Computed values

Ge3 S1 Se1 Te1 [Cm] was studied in MACE-MPA-0 (machine-learned potential), where its ΔE$_{f}$ equals -0.17 eV/atom.

Within PBE+D3(BJ), a 2D sheet of vulcanite (cupric telluride) [Pmmn] (1L) is found to have a work function φ of 4.32 eV.

Within r2SCAN meta-GGA, a neutral Mo vacancy (site 1 of 2) in VMo3N4 [P-3m1] (32-atom cell) is found to have a density of states within about 0.4 eV of the Fermi energy of 0.419 states/eV per atom.

Within MACE-MPA-0 (machine-learned potential), VCoCu [I4mm] is found to have an elastic stiffness c44 of 95.60 GPa and a ν$_{H}$ of 0.398.

Within PET-MAD-S 1.6 (machine-learned potential), the (11$\bar{2}$0) facet of Na$_{3}$ClI$_{2}$ [P$\bar{3}$m1] (4.4 Å slab) is found to have an E$_{surf}$ of 0.21 J/m2.

Within PW91, the (10$\bar{1}$0) facet of Hf$_{2}$ZrC$_{3}$ [P$\bar{3}$m1] (11.4 Å slab) (remark: doubtful: it includes the strain energy of another functional's geometry) is found to have an E$_{surf}$ of 3.82 J/m2.

The (110) facet of HfTiC$_{2}$ [P4/mmm] (8.9 Å slab) was studied in DFT (PBE) (remark: doubtful: it includes the strain energy of another functional's geometry), where its E$_{surf}$ equals 1.64 J/m2.

Within DFT (PBEsol), the (11$\bar{2}$0) facet of CuAl [R$\bar{3}$m] (5.5 Å slab) (remark: doubtful) is found to have a density of states within about 0.2 eV of the Fermi energy of 0.454 states/eV per atom.

Within SevenNet-0 (machine-learned potential), YSi2TaO8 [I-4] is found to have an elastic stiffness c44 of 63.69 GPa, a highest zone-center phonon frequency of the computed cell of 839.1 cm^-1, a ν$_{H}$ of 0.309, an aggregate compressional wave velocity V$_{P}$ of 6.994 km/s, a transverse sound velocity v$_{t}$ of the polycrystalline aggregate of 3.678 km/s and a Debye temperature from elastic constants of 564.3 K.

Within DFT (PBEsol), Sc2AsP [P4/mmm] is found to have a highest zone-center phonon frequency of the computed cell of 295.8 cm^-1 and a ScAs–ScP mixing energy (Fm$\bar{3}$m endmembers as reference) of 11.58 meV/atom.

LiAgCl$_{2}$ [I4$_{1}$/amd] was studied in DFT (PBE), where its theoretical largest gap near E$_{F}$ equals 1.833 eV and its theoretical energy of the lowest unoccupied state relative to the highest occupied state equals 1.833 eV.

The (001) facet of Fe$_{4}$Co [I4/mmm] (14.3 Å slab) was studied in DFT (PBE), where its average nearest-neighbor distance ⟨d$_{NN}$⟩ equals 2.450 Å, its film thickness t from the outermost nuclear positions equals 12.82 Å and its closest atom–atom distance equals 2.448 Å.

The (001) facet of neighborite (sodium magnesium trifluoride) (8.0 Å slab) was studied in r2SCAN+rVV10, where its valence band maximum below the vacuum level equals 8.41 eV.

The (0001) surface of Mo2P2O [R-3m] (18.6 Å film) was studied in r2SCAN meta-GGA, where its work function φ equals 4.80 eV.

Within DFT-LDA, SnSiGe$_{2}$ [P3m1] (with +2% equibiaxial strain applied parallel to (0001)) is found to have a density of states within about 0.4 eV of the Fermi energy of 0.123 states/eV per atom.

Ru$_{2}$ZnSi [P4/mmm] was studied in PET-OMAD-S (machine-learned potential), where its bulk elastic modulus equals 212 GPa.

Within PBE+D3, the (11$\bar{2}$0) facet of wurtzite gallium(III) antimonide (10.7 Å slab) (remark: doubtful: it includes the strain energy of another functional's geometry) is found to have an E$_{surf}$ of 0.56 J/m2.

The (11$\bar{2}$0) facet of InGaBi$_{2}$ [R$\bar{3}$m] (4.3 Å slab) was studied in WC, where its E$_{surf}$ equals 0.45 J/m2.

Within vdW-DF2, a thin film exposing the (100) face of MnAlGe (manganese aluminum germanide) (approx. thickness 10 Å, Fe instead of the outermost Mn) is found to have a theoretical energy band gap of 0.00 eV.

The (100) facet of InGaAlN$_{3}$ [P2$_{1}$] (9.8 Å slab) was studied in HSE06@PBE, where its E$_{vac}$ − E$_{CBM}$ equals 3.79 eV.

The (001) facet of scheelite-type zirconium(IV) silicate (5.3 Å slab) was studied in DFT (PBE), where its E$_{surf}$ equals 0.82 J/m2.

A zinc dopant on a gallium site in Ga$_{2}$Al$_{5}$As$_{7}$ [P1] (on 1 of 4 sublattice sites) was studied in revPBE (remark: doubtful: it includes the strain energy of another functional's geometry), where its ΔE$_{sub}$ equals 0.86 eV.

Within PBEsol+D3, the (11$\bar{2}$0) facet of In$_{2}$PAs [R3m] (10.7 Å slab) is found to have a valence band maximum below the vacuum level of 5.04 eV.

Within DFT (PBEsol), the (010) facet of brannerite-type cadmium metavanadate [C2/m] (7.1 Å slab) is found to have an E$_{vac}$ − E$_{CBM}$ of 4.71 eV.